Simulation summary

single Mg atom on free-standing ML h-BN with an B-rich 5-7 tilt grain boundary (B-B bonds, misorientation 21.8°) was studied in rev-vdW-DF2 on r2SCAN+rVV10 geometries (remark: not checked against measurements), where its barrier to pass through the sheet from where it lands (from above) equals 4.82 eV and its barrier to pass through the sheet from where it lands (from below) equals 4.78 eV.

Within RPBE on r2SCAN+rVV10 geometries, one Ag atom on free-standing monolayer 1H-MoS2 with two S vacancies, one in each face and as close as they can be (remark: not checked against measurements) is found to have a barrier to pass through the sheet from where it lands of 4.63 eV.

Within RPBE on r2SCAN+rVV10 geometries, single V adatom on a free-standing pristine 1H-MoTe2 monolayer (remark: not checked against measurements; a trap on the path costs more to leave; assumes that the spin changes freely) is found to have a barrier to pass through the sheet from where it lands of 0.93 eV.

single Bi atom on unsupported 1H-phase MoS2 monolayer with one Mo atom removed was studied in HSE06+rVV10 on r2SCAN+rVV10 geometries (remark: not checked against measurements; a trap on the path costs more to leave; assumes that the spin changes freely; leaving the opening costs more), where its barrier to pass through the sheet from where it lands equals 1.02 eV.

Within rev-vdW-DF2 on r2SCAN+rVV10 geometries, Bi single atom + V_S(top) + V_S(bottom), same column, in free-standing 1H-WS2 monolayer (remark: not checked against measurements) is found to have a barrier to pass through the sheet from where it lands of 5.52 eV.

one Li adatom on free-standing graphene containing a V3 triple vacancy was studied in HSE06+rVV10 on r2SCAN+rVV10 geometries (remark: not checked against measurements; leaving the opening costs more), where its barrier to pass through the sheet from where it lands equals 0.33 eV.

single Ni atom on unsupported graphene with a six-carbon pore, one hexagon in size, whose 6 pore-edge atoms are substituted by O was studied in RPBE on r2SCAN+rVV10 geometries (remark: not checked against measurements; the saddle is unconfirmed; assumes that the spin changes freely), where its barrier to pass through the sheet from where it lands equals 1.26 eV and its barrier to pass through the sheet from its deepest site equals 0.93 eV.

an isolated Sn atom on suspended single-layer h-BN with a V_B defect whose 3 nearest-neighbour atoms are replaced by O was studied in rev-vdW-DF2 on r2SCAN+rVV10 geometries (remark: not checked against measurements; assumes that the spin changes freely), where its barrier to pass through the sheet from where it lands equals 4.61 eV.

Within RPBE on r2SCAN+rVV10 geometries, one Rh atom on a freestanding ML h-BN membrane with a single B-site vacancy (V_B) (remark: not checked against measurements; leaving the opening costs more) is found to have a barrier to pass through the sheet from where it lands of 2.64 eV.

single V atom on freestanding monolayer 1H-WS2 with one W and its six coordinating S atoms removed was studied in r2SCAN+rVV10 (remark: not checked against measurements; the empty opening is metastable; the atom falls into the opening, which then holds it; leaving the opening costs more), where its barrier to pass through the sheet from where it lands equals 0.00 eV.

Within r2SCAN+rVV10, single Ir atom on free-standing ML h-BN with an N-rich 5-7 tilt grain boundary (N-N bonds, misorientation 21.8°) (remark: not checked against measurements; a trap on the path costs more to leave; from below, a trap on the path costs more to leave; the highest hop lies on one face, not in the crossing) is found to have a barrier to pass through the sheet from where it lands (from above) of 1.12 eV and a barrier to pass through the sheet from where it lands (from below) of 1.41 eV.

Mo adatom on freestanding h-BN (monolayer) with a four-atom pore, made by removing one N and its three neighbours, with all 6 rim atoms replaced by O was studied in rev-vdW-DF2 on r2SCAN+rVV10 geometries (remark: not checked against measurements; the top is a crossing of two electronic states; assumes that the spin changes freely), where its barrier to pass through the sheet from where it lands equals 0.76 eV.

Pt adatom on porous free-standing graphene lacking one six-atom ring, the 6 dangling-bond edge atoms each capped by one H was studied in r2SCAN+rVV10 (remark: not checked against measurements), where its barrier to pass through the sheet from where it lands equals 0.99 eV.

Within RPBE on r2SCAN+rVV10 geometries, one Ga adatom on unsupported graphene with a four-atom hole (a C and its three first neighbours) whose 6 dangling bonds are each passivated by one H (remark: not checked against measurements) is found to have a barrier to pass through the sheet from where it lands of 1.54 eV.

single Zn atom on S-deficient freestanding monolayer 1T-HfS2, one S atom removed from the top surface was studied in rev-vdW-DF2 on r2SCAN+rVV10 geometries (remark: not checked against measurements), where its barrier to pass through the sheet from where it lands (from above) equals 2.07 eV and its barrier to pass through the sheet from where it lands (from below) equals 1.27 eV.

a single Ti atom on free-standing graphene with a six-atom hole (one ring) was studied in r2SCAN+rVV10 (remark: not checked against measurements; the atom falls into the opening, which then holds it; leaving the opening costs more), where its barrier to pass through the sheet from where it lands equals 0.00 eV.

Within RPBE on r2SCAN+rVV10 geometries, single In atom on S-deficient freestanding monolayer 1T-HfS2, one S atom removed from the top surface (remark: not checked against measurements) is found to have a barrier to pass through the sheet from where it lands (from above) of 3.80 eV and a barrier to pass through the sheet from where it lands (from below) of 3.58 eV.

Within RPBE on rev-vdW-DF2 geometries, one Zn atom on free-standing monolayer 1H-TaS2 with two S vacancies, one in each face and as close as they can be (remark: not checked against measurements) is found to have a barrier to pass through the sheet from where it lands of 1.75 eV.

Co adatom on freestanding h-BN (monolayer) with a four-atom pore, made by removing one N and its three neighbours, with all 6 rim atoms replaced by O was studied in HSE06+rVV10 on r2SCAN+rVV10 geometries (remark: not checked against measurements; assumes that the spin changes freely), where its barrier to pass through the sheet from where it lands equals 0.59 eV.

Within rev-vdW-DF2, Mn single atom + V_S(top) + V_S(bottom), same column, in free-standing 1H-NbS2 monolayer (remark: not checked against measurements; assumes that the spin changes freely) is found to have a barrier to pass through the sheet from where it lands of 1.80 eV.

one Cd atom on free-standing pristine monolayer 1T-SnS2 was studied in HSE06+rVV10 on r2SCAN+rVV10 geometries (remark: not checked against measurements), where its barrier to pass through the sheet from where it lands equals 2.14 eV and its barrier to pass through the sheet from its deepest site equals 3.35 eV.

Within HSE06+rVV10 on r2SCAN+rVV10 geometries, one Pt atom on free-standing single-layer h-BN with one missing B atom, under 2% biaxial tensile strain (remark: not checked against measurements; leaving the opening costs more) is found to have a barrier to pass through the sheet from where it lands of 1.09 eV.

Ti (single atom) / free-standing pristine 1L 1T-PtS2 was studied in r2SCAN+rVV10 (remark: not checked against measurements; may not be converged; a trap on the path costs more to leave), where its barrier to pass through the sheet from where it lands equals 0.47 eV.

Within r2SCAN+rVV10, single W atom on S-deficient freestanding monolayer 1T-PtS2, one S atom removed from the top surface (remark: not checked against measurements; a trap on the path costs more to leave; from below, a trap on the path costs more to leave; assumes that the spin changes freely) is found to have a barrier to pass through the sheet from where it lands (from above) of 2.66 eV and a barrier to pass through the sheet from where it lands (from below) of 0.40 eV.